Simulation summary

## rhombohedral ordered In0.5Al0.5N (R-3m, rhombohedral), +2% isotropic strain within the (0001) plane
PBEsol results
aggregate shear-wave velocity V_S: 4.242 km s⁻¹
elastic-constant Debye temperature T_D: 634.2 K

## blue gold (AuIn2), -1% isotropic strain within the (001) plane
PBEsol+D3(BJ) results
density of states within about 0.2 eV of the Fermi energy: 0.318 states/eV per atom
mean magnitude of the group velocity on the Fermi surface: 11.94 10⁵ m/s
half-trace of the in-plane stress tensor (compression negative): -0.919 GPa